Computed values

Au2TiAl (Fm-3m) | RPBE + Boltzmann transport (remark: the same calculation in r2SCAN missed its lab check; the phonons aren't converged; the lattice has imaginary phonons at 295 K in one or more functionals) | electron-phonon resistivity ρ_e-ph at T = 295 K 51.5 micro-ohm cm | electron-phonon resistivity ρ_e-ph at T = 373 K 65.0 micro-ohm cm
C (Fd-3m), Tc on C's site, net spin 2 μB at charge +1 and 1 μB at charge 0 | r2SCAN (remark: this method missed its lab check) | E(0/+) - E_VBM 0.84 eV | E_CBM - E(0/+) 3.52 eV
Ge(100)-(2×1), with one H on each dimer atom, ordered monolayer of the alkene C14H25F3 (Ge-H* + R-CH=CH2 → Ge-CH2CH2R*, R = 12,12,12-trifluorododecyl), 3.13 molecules per nm², 2 per cell | rev-vdW-DF2 (remark: not checked against measurements) | ΔE_rxn per molecule (vs uncoated surface + gas, negative if favourable) -2.23 eV | monolayer formation energy per unit area from the uncoated surface and the gas (negative if favourable) -7.0 eV/nm²
t-HfO₂, interstitial carbon atom (Cᵢ) | HSE06 (remark: a lower state may be missing; the host's gap may be too narrow; this method missed its lab check) | E(2-/2+) - E_VBM 3.78 eV | E_CBM - E(2-/2+) 2.55 eV